Calculated properties

Compound & System & Method & Result \\
\hline
Si/C co-substituted B1-Al0.75Sc0.25N (Si on 8.33% of cation sites, C on 8.33% of anion sites) & stress-free, Al32Sc12Si4C4N44 SQS supercell, one configuration & r²SCAN+rVV10 & effective coordination number of N 5.5; mean bond length of N 2.062 Å; effective coordination number of C 5.3; mean bond length of C 2.034 Å \\
(Ga, Gd)-codoped w-AlN with Ga on 4.17% and Gd on 4.17% of cation sites & stress-free, Al44Ga2Gd2N48 SQS supercell, one configuration & r²SCAN+rVV10 & effective coordination number of N 3.9; mean bond length of N 1.900 Å \\
layered hexagonal (held flat) GaN with Be on 25% of the cation sites and Ge on 25% of the cation sites & stress-free, one quasi-random Ga24Be12Ge12N48 cell & r²SCAN+rVV10 & effective coordination number of N 3.1; mean bond length of N 1.833 Å \\
sphalerite-type AlN with Be and Ge occupying 25% and 25% of the cation sublattice, respectively & stress-free, Al24Be12Ge12N48 SQS supercell, one configuration & r²SCAN+rVV10 & effective coordination number of N 4.0; mean bond length of N 1.856 Å \\
layered hexagonal (held flat) AlN with Li on 16.7% of the cation sites and Ta on 16.7% of the cation sites & stress-free, one quasi-random Al32Li8Ta8N48 cell & r²SCAN+rVV10 & effective coordination number of N 4.3; mean bond length of N 1.966 Å \\
zinc blende AlN with Mg on 25% of the cation sites and V on 12.5% of the cation sites & stress-free, one quasi-random Al30Mg12V6N48 cell & r²SCAN+rVV10 & effective coordination number of N 3.6; mean bond length of N 1.900 Å \\
layered hexagonal (held flat) GaN with Be on 8.33% of the cation sites and Ti on 8.33% of the cation sites & stress-free, one quasi-random Ga40Be4Ti4N48 cell & r²SCAN+rVV10 & effective coordination number of N 3.4; mean bond length of N 1.911 Å \\
rs-AlN with 4.17 cation% Ca and 4.17 cation% Ge & stress-free, Al44Ca2Ge2N48 SQS supercell, one configuration & r²SCAN+rVV10 & effective coordination number of N 5.9; mean bond length of N 2.032 Å \\
Al0.75Sc0.25N with 6.25% cation-site Hf doping compensated by 2.08% cation-site vacancies in the layered-hexagonal (h-BN-type) phase, layers held planar & εxx = εyy = +2% referred to the wurtzite phase's (0001) plane, one SQS realization, Al32Sc12Hf3N48 & r²SCAN+rVV10 & effective coordination number of N 4.0; mean bond length of N 1.958 Å \\
rock salt AlN with Sr on 8.33% of the cation sites and Hf on 8.33% of the cation sites & stress-free, one quasi-random Al40Sr4Hf4N48 cell & r²SCAN+rVV10 & effective coordination number of N 5.1; mean bond length of N 2.051 Å \\
layered hexagonal phase of AlN containing strontium at 8.33% and titanium at 8.33% of the cation sites, constrained to stay flat & stress-free, Al40Sr4Ti4N48 SQS supercell, one configuration & r²SCAN+rVV10 & effective coordination number of N 4.2; mean bond length of N 1.964 Å \\
zinc blende GaN with Ca on 4.17% of the cation sites and Ge on 4.17% of the cation sites & stress-free, one quasi-random Ga44Ca2Ge2N48 cell & r²SCAN+rVV10 & effective coordination number of N 3.9; mean bond length of N 1.947 Å \\